{"compound": "Al6Fe3Mn", "space_group": "Amm2", "method": "PBEsol", "volume [Å^3/atom]": 12}
{"compound": "In2Ga2TeS5", "space_group": "Cm", "method": "r2SCAN+rVV10", "reciprocal of the direction-averaged inverse hole effective mass [m0]": 0.479, "energy relative to the composition-weighted average of InGaS3 and InGaTe3 in their Cmc21 forms [meV per atom]": 14.43}
{"compound": "Y2InSi", "space_group": "Amm2", "method": "r²SCAN", "electron-phonon coupling constant λ": 0.331, "electronic mean free path at T = 300 K [nm]": 5.589}
{"compound": "Au2Ti", "space_group": "I4/mmm", "system": "under uniaxial strain of +1.6% in the [100] direction", "method": "PBEsol", "remark": "without LO-TO splitting", "maximum zone-center phonon frequency (no LO-TO splitting) [1/cm]": 228}
{"compound": "Cu3Pt2", "space_group": "R-3m", "system": "biaxial ε_∥ = -1.2%, (0001) plane", "method": "HSE06", "calculated band-gap energy [eV]": 0.0}
{"compound": "AsB4P2Sb", "space_group": "Amm2", "system": "under 5 GPa pressure", "method": "GFN1-xTB (tight binding)", "calculated band-gap energy [eV]": 1.1}
{"compound": "AsBaPt2", "space_group": "I-42d", "system": "uniaxial strain ∥ [110]: -3%, transverse dimensions constant", "method": "r²SCAN", "remark": "without LO-TO splitting", "maximum zone-center phonon frequency (no LO-TO splitting) [1/cm]": 328}
{"compound": "HSbSr2", "space_group": "P4/nmm", "system": "in the Ca2SbH lattice", "method": "HSE12", "calculated E_g (direct) [eV]": 1.440}
{"compound": "CdHgS2", "space_group": "P3m1", "method": "PBEsol", "volume [Å^3/atom]": 25}
{"compound": "LiN3", "space_group": "C2/m", "method": "HSE06", "calculated band-gap energy [eV]": 5.0}
{"compound": "Cs2TeS2", "space_group": "Cmc21", "method": "LDA", "electron effective mass m* [m0]": 0.59}
{"compound": "AsN2SbTi4", "space_group": "P-6m2", "method": "HSE03", "density of states within about 0.2 eV of the Fermi energy [states/eV per atom]": 0.382}
{"compound": "Y4P3Sb", "space_group": "Cmmm", "method": "PET-OMat-S (machine-learned potential)", "K_0 [GPa]": 75}
{"compound": "Al2CS", "space_group": "P-4m2", "system": "at 3 GPa", "method": "PBEsol", "volume [Å^3/atom]": 15}
{"compound": "Ba2AgAuO4", "space_group": "C2/m", "system": "on the lattice of Sr2AgAuO4", "method": "HSE06", "calculated band-gap energy [eV]": 2.6}
{"compound": "W2OF8", "space_group": "C2/m", "system": "+3.6% biaxial strain in the (001) plane", "method": "r2SCAN+rVV10", "remark": "doubtful: two programs disagree under rVV10", "unit-cell edge length a [angstrom]": 6.091, "minimum first-shell coordination distance d_min of F [angstrom]": 1.833}